{"formula": "trigonal Ti3TaSn2", "sg": "P-3m1, no. 164", "xc": "PBEsol", "single-crystal elastic constant C33 [GPa]": 244.4, "single-crystal elastic constant C44 [GPa]": 53.35, "Hill-averaged Poisson ratio": 0.323, "longitudinal sound speed in the polycrystalline material [km/s]": 4.919, "vt (polycrystal) [km/s]": 2.518, "elastic Debye temperature θD [K]": 322.3}